{"compound": "wurtzstannite Ag2ZnSnS4", "method": "PET-MAD-S 1.6 (machine-learned potential)", "lowest zone-center optical phonon frequency (negative if imaginary) [cm⁻¹]": 27.47}
{"compound": "cubic Laves phase Be2Ta", "method": "r²SCAN+SOC", "calculated bandgap energy [eV]": 0.00}
{"compound": "beta-GaS", "system": "(0001) biaxial strain, ε∥ = +4.5%, ε⊥ = 0", "method": "PBE+D3(BJ)", "remark": "without LO-TO splitting", "ω_max(Γ) [cm⁻¹]": 329, "lab value": "unstrained GaS (β, P63/mmc): highest zone-centre phonon 360.7 cm⁻¹ (293 K, A1g, Raman-active modes, Raman scattering)"}
{"compound": "ZrSSe", "system": "two-dimensional structure", "method": "revPBE", "calculated minimum direct band gap [eV]": 1.183}
{"compound": "tungsten molybdenum sulfide (WMoS4)", "system": "two-dimensional structure, biaxial strain ε∥ = -1%", "method": "DFT (PBE)", "mean NN distance [Å]": 2.408, "thickness t measured between outermost atomic centres [Å]": 3.157, "shortest S–neighbor distance in the first coordination shell [Å]": 2.405, "longest S–neighbour distance in the first coordination sphere [Å]": 2.414}
{"compound": "PtCoGeSi", "space_group": "Pm", "method": "AM05", "density of states N(E) averaged over approximately EF ± 0.2 eV [states/eV per atom]": 0.261}
{"compound": "L10 NiPd", "space_group": "P4/mmm", "method": "DFT (PBEsol)", "magnetization M [μ_B/atom]": 0.51}
{"compound": "Ge7C", "space_group": "Amm2", "method": "MACE-MPA-0 (machine-learned potential)", "average volume per atom [Å³ per atom]": 20.2}
{"compound": "CoAl3", "space_group": "P4/mmm", "method": "EAM (force field)", "modulus of rigidity (Hill average) [GPa]": 37.82, "E_Hill [GPa]": 99.09, "elastic modulus C11 [GPa]": 152.0, "elastic modulus C12 [GPa]": 53.91, "elastic modulus C13 [GPa]": 69.53, "elastic modulus C33 [GPa]": 101.8}
{"compound": "Al2PAs", "space_group": "R3m", "system": "+1.2% biaxial strain in the (0001) plane", "method": "DFT (PBE)", "strain energy Es [meV per atom]": 3.189, "avg. in-plane stress (+ = tension) [GPa]": 1.934}
{"compound": "monoclinic CSi7", "space_group": "Pm", "method": "GFN1-xTB (tight binding)", "vt (polycrystal) [km/s]": 4.719, "θD from elastic constants [K]": 586.5}
{"compound": "trigonal Sn2Ge3Si3", "space_group": "P3m1", "method": "DFT (PBE)", "formation enthalpy [eV atom⁻¹]": 0.10}